ScRh3 (Pm-3m), on the lattice of TaRh3
functional: DFT-HSE06
density of states within about 0.2 eV of the Fermi level: 0.591 states/eV per atom
mean Fermi velocity: 5.467 10⁵ m/s

orthorhombic B2NiY (Amm2), ε_[100] = +2.25%, uniaxial
functional: HSEsol
density of states within about 0.2 eV of the Fermi level: 0.342 states/eV per atom
mean Fermi velocity: 4.019 10⁵ m/s
energy relative to the unstrained cell: 3.870 meV/atom
uniaxial stress, positive in tension: 4.085 GPa

L12 tantalum trialuminide
functional: DFT-PBEsol
density of states within about 0.2 eV of the Fermi level: 0.535 states/eV per atom
mean Fermi velocity: 6.005 10⁵ m/s

tetragonal Nb2RhV (P4/mmm), (001) biaxial strain, ε = +4.5%
functional: DFT-HSE06
density of states within about 0.2 eV of the Fermi level: 0.616 states/eV per atom
mean Fermi velocity: 3.907 10⁵ m/s
energy relative to the unstrained cell: 70.04 meV/atom
mean in-plane stress, positive in tension: 14.87 GPa

Zr3PtAl3Si2 (P-62m)
functional: DFT-HSE06
density of states within about 0.2 eV of the Fermi level: 0.553 states/eV per atom
shear modulus (Hill average): 55.44 GPa
Young's modulus (Hill average): 147.9 GPa
elastic constant C11: 189.8 GPa
elastic constant C12: 125.4 GPa
elastic constant C13: 118.5 GPa

Zr4ZnInN2 (P-6m2)
functional: DFT-PBEsol
density of states within about 0.2 eV of the Fermi level: 0.364 states/eV per atom
shear modulus (Hill average): 84.48 GPa
Young's modulus (Hill average): 211.2 GPa
elastic constant C11: 252.5 GPa
elastic constant C12: 72.10 GPa
elastic constant C13: 98.70 GPa

tetragonal AlNiRuTa (P4mm)
functional: WC
density of states within about 0.2 eV of the Fermi level: 0.830 states/eV per atom
mean Fermi velocity: 3.438 10⁵ m/s

Rh3Sn (I4/mmm), -3% biaxial strain in the (100) plane
functional: HISS
density of states within about 0.2 eV of the Fermi level: 0.599 states/eV per atom
mean Fermi velocity: 4.146 10⁵ m/s
energy relative to the unstrained cell: 34.57 meV/atom
mean in-plane stress, positive in tension: -13.20 GPa

orthorhombic NbW2 (Cmcm)
functional: LAK
density of states within about 0.2 eV of the Fermi level: 0.410 states/eV per atom

tetragonal GeRu3Si2 (P4/mmm)
functional: LAK
density of states within about 0.2 eV of the Fermi level: 0.122 states/eV per atom

hexagonal InKSi (P-6m2), using the KGaSi cell parameters
functional: r²SCAN+D3(BJ)
density of states within about 0.2 eV of the Fermi level: 0.160 states/eV per atom
mean Fermi velocity: 3.352 10⁵ m/s

hexagonal GeMg4Pt2Sn (P-6m2)
functional: HSE12
density of states within about 0.2 eV of the Fermi level: 0.139 states/eV per atom

Ta2AgCu5 (P4/mmm)
functional: BEEF-vdW
density of states within about 0.2 eV of the Fermi level: 0.380 states/eV per atom

TiCoGe (P-62m), -3.6% uniaxial strain along [11-20]
functional: optB88-vdW
density of states within about 0.2 eV of the Fermi level: 0.808 states/eV per atom
largest spin moment on one atom: 0.000 μB

SnTe (Pnma), -3% biaxial strain in the (100) plane
functional: r²SCAN+rVV10
density of states within about 0.2 eV of the Fermi level: 0.061 states/eV per atom
energy relative to the unstrained cell: 13.96 meV/atom
mean in-plane stress, positive in tension: -2.357 GPa

rhombohedral bismuth, ε_[1-100] = -1.5%, uniaxial
functional: DFT-r2SCAN
density of states within about 0.2 eV of the Fermi level: 0.075 states/eV per atom
energy relative to the unstrained cell: 1.111 meV/atom
uniaxial stress, positive in tension: -0.653 GPa